First-principles data

At the PBEsol ΔSCF on r²SCAN geometries level, the Nb_{Zr}–Sc_{Zr} center in monoclinic zirconium oxide (charge 0, atom: Nb with 7 O at 1.88 to 2.31 Å, part of the defect) (remark: such values missed their lab check, which had only other elements) shows a core-level Nb 3d binding-energy shift (relative to Nb on Zr's site at charge +1) of -0.23 eV.
According to r²SCAN ΔSCF, the Nb_{Hf}–Fᵢ center in monoclinic hafnium dioxide (charge 0, atom: Nb with 7 O at 1.90 to 2.26 Å, part of the defect) (remark: such values missed their lab check, which had only other elements) has a core-level Nb 3d binding-energy shift (relative to Nb on Hf's site at charge +1) of -0.31 eV, an initial-state part of the Nb 3d shift (relative to Nb on Hf's site at charge +1) of -0.32 eV and a final-state (screening) part of the Nb 3d shift (relative to Nb on Hf's site at charge +1) of 0.01 eV.